First-principles data

Formula, System, Functional, Remark, "Highest occupied level of the slab (after the step, with any gaseous product gone, relative to vacuum) [eV]", "Lowest unoccupied level of the slab (after the step, with any gaseous product gone, relative to vacuum) [eV]", "Change in the cell's outward dipole (after the step, with any gaseous product gone, from the surface before the step) [e Å]"
β-Si3N4(0001) slab with 6.0 NH2 and 6.0 NH surface sites per nm², "reaction N-H* + N-Ta(NH2)4* → (N)2Ta(NH2)3* + NH3 (condensation; following N-H* + TaCl5 → N-TaCl4* + HCl and then N-TaCl4* + NH3 → N-TaCl3(NH2)* + HCl and then N-TaCl3(NH2)* + NH3 → N-TaCl2(NH2)2* + HCl and then N-TaCl2(NH2)2* + NH3 → N-TaCl(NH2)3* + HCl and then N-TaCl(NH2)3* + NH3 → N-Ta(NH2)4* + HCl; the grafted Ta is bonded to one NH of the surface), slab area 1.50 nm² per cell", r2SCAN+rVV10, may be largely strain, -4.49, -1.17, -0.10
TMS-functionalized amorphous SiO2 with 2.1 O-TMS groups/nm² and 2.1 OH groups/nm², "etch step (*O)3Si(OSi(CH3)3) + HF(g) + HF(g) → (*O)3SiF + HF(g) + Si(CH3)3(OH)(g) (HF replacing OSi(CH3)3, with a second HF as the proton's relay), reaction site: Si, initial bonds to O: 1.59, 1.61, 1.65 and 1.65 Å, bond broken: 1.59 Å, cell area: 1.45 nm²", r2SCAN+rVV10, one patch of a glass that a learned potential made; one site of one small amorphous model; the product has a lower form, -7.19, -1.58, -0.14